Calculated properties

magnesium monoxide (space group #225), vanadium substituting for Mg; HSE06; nearest-neighbour distance d$_{NN}$ of V (neighbour: O), charge 0: 2.14 Å; V off-site displacement, q = 0: 0.00 Å
beta-Ga2O3 (space group C2/m), vanadium (V, which isn't a vacancy) on Ga's site, on the 4i site with 6 O neighbours at a mean 2.00 Å; DD-RSH-CAM; nearest-neighbour distance d$_{NN}$ of V (neighbour: O), charge +2: 1.68 Å; V off-site displacement, q = +2: 0.19 Å; nearest-neighbour distance d$_{NN}$ of V (neighbour: O), charge +1: 1.85 Å; V off-site displacement, q = +1: 0.02 Å; nearest-neighbour distance d$_{NN}$ of V (neighbour: O), charge 0: 1.95 Å; V off-site displacement, q = 0: 0.02 Å
α-quartz SiO2 (space group P3221), vanadium (V, which isn't a vacancy) on Si's site; DD-RSH-CAM; nearest-neighbour distance d$_{NN}$ of V (neighbour: O), charge -2: 1.98 Å; V off-site displacement, q = -2: 0.23 Å
vanadium on Mo's site beside O on S's site in free-standing monolayer 2H-MoS2; HSE06 (remark: such sites, shapes and spins missed their lab check); d$_{min}$(V–O) in charge state +1: 1.95 Å; Bader charge of the V atom in charge state +1: 1.57 e; d$_{min}$(O–V) in charge state +1: 1.95 Å; Bader charge of the O atom in charge state +1: -1.10 e; total magnetic moment (spin only) in charge state 0: 1 Bohr magnetons; d$_{min}$(V–O) in charge state 0: 1.93 Å
lead zirconate titanate 50/50 (space group #160), vanadium substituting for Zr; DD-RSH-CAM; nearest-neighbour distance d$_{NN}$ of V (neighbour: O), charge +1: 1.68 Å; V off-site displacement, q = +1: 0.05 Å; nearest-neighbour distance d$_{NN}$ of V (neighbour: O), charge 0: 1.66 Å; V off-site displacement, q = 0: 0.14 Å; nearest-neighbour distance d$_{NN}$ of V (neighbour: O), charge -1: 1.92 Å; V off-site displacement, q = -1: 0.11 Å
hafnium(IV) oxide (space group #29), vanadium substituting for Hf; r2SCAN; nearest-neighbour distance d$_{NN}$ of V (neighbour: O), charge -2: 2.09 Å; V off-site displacement, q = -2: 0.26 Å
anatase (titanium(IV) oxide), vanadium substituting for Ti; HSE06; nearest-neighbour distance d$_{NN}$ of V (neighbour: O), charge +1: 1.84 Å; V off-site displacement, q = +1: 0.01 Å; nearest-neighbour distance d$_{NN}$ of V (neighbour: O), charge 0: 1.89 Å; V off-site displacement, q = 0: 0.02 Å; nearest-neighbour distance d$_{NN}$ of V (neighbour: O), charge -1: 1.93 Å; V off-site displacement, q = -1: 0.05 Å
B-Ta2O5 (space group C2/c), vanadium (V, which isn't a vacancy) on Ta's site; r2SCAN; nearest-neighbour distance d$_{NN}$ of V (neighbour: O), charge -2: 1.85 Å; V off-site displacement, q = -2: 0.08 Å; nearest-neighbour distance d$_{NN}$ of V (neighbour: O), charge -3: 1.96 Å; V off-site displacement, q = -3: 0.13 Å
wurtzite beryllium monoxide, vanadium substituting for Be; HSE06; nearest-neighbour distance d$_{NN}$ of V (neighbour: O), charge +3: 1.70 Å; V off-site displacement, q = +3: 0.09 Å; nearest-neighbour distance d$_{NN}$ of V (neighbour: O), charge +2: 1.74 Å; V off-site displacement, q = +2: 0.20 Å; nearest-neighbour distance d$_{NN}$ of V (neighbour: O), charge +1: 1.84 Å; V off-site displacement, q = +1: 0.17 Å
cubic Y2O3 (space group Ia-3), vanadium (V, which isn't a vacancy) on Y's site, on the 24d site with 6 O neighbours at a mean 2.28 Å; r2SCAN; nearest-neighbour distance d$_{NN}$ of V (neighbour: O), charge +2: 1.78 Å; V off-site displacement, q = +2: 0.20 Å; nearest-neighbour distance d$_{NN}$ of V (neighbour: O), charge -1: 2.19 Å; V off-site displacement, q = -1: 0.08 Å